Computed values

Ba$_{2}$AlSn$_{2}$ (No. 12) by r²SCAN → electrons per atom (filled shells, Sn 5p) 3.5, band centre from the Fermi level (filled shells, Sn 5p) -1.92 eV
NpNiCeO₆ (No. 163) by r²SCAN+U → electrons per atom (filled shells, Ce 5d) 1.3, band centre from the valence band top (filled shells, Ce 5d) -3.07 eV, electrons per atom (filled shells, Ce 4f) 0.8, band centre from the valence band top (filled shells, Ce 4f) -1.54 eV, electrons per atom (filled shells, Ni 3d) 8.2, band centre from the valence band top (filled shells, Ni 3d) -2.61 eV
HfTiSbAs (No. 164) by r²SCAN → electrons per atom (filled shells, Sb 5p) 3.7, band centre from the Fermi level (filled shells, Sb 5p) -3.22 eV, electrons per atom (filled shells, As 4s) 1.5, band centre from the Fermi level (filled shells, As 4s) -12.17 eV, electrons per atom (filled shells, As 4p) 3.8, band centre from the Fermi level (filled shells, As 4p) -4.21 eV
YbPtIn$_{4}$ (No. 63) by r²SCAN → electrons per atom (filled shells, In 5s) 1.0, band centre from the Fermi level (filled shells, In 5s) -5.72 eV, electrons per atom (filled shells, In 5p) 2.0, band centre from the Fermi level (filled shells, In 5p) -3.32 eV